Simulation summary

polar orthorhombic (Pca21) HfO2 with Al on 12.5% of the cation sites and compensating vacancies on 3.12% of the O sites, clamped to the polar phase's (111) plane at -2% biaxial strain, in its own lowest orientation, one quasi-random Hf28Al4O62 cell
functional: PBEsol
remark: not checked against measurements
minimum pseudocubic lattice parameter: 4.939 Å
median of the three pseudocubic lattice parameters: 4.985 Å
pseudocubic long-axis length: 5.190 Å

monoclinic HfO2 (P21/c) alloyed with Ca and Ta at 3.12% and 6.25% of the metal sites, respectively, fully relaxed, single Hf29Ta2CaO64 SQS
functional: HSE06
remark: not checked against measurements
minimum pseudocubic lattice parameter: 5.126 Å
median of the three pseudocubic lattice parameters: 5.174 Å
pseudocubic long-axis length: 5.302 Å